Calculated properties

r2SCAN run on gallium germanide Ga3Ge2 (R-3m) finished: formation energy = 0.05 eV/atom
diffusion Monte Carlo on cohesion (with LDA's fixed nodes, against r²SCAN) run on Mg3Be4CO2N2 (R-3m) finished: DMC correction to the cohesive energy = -0.18 eV/atom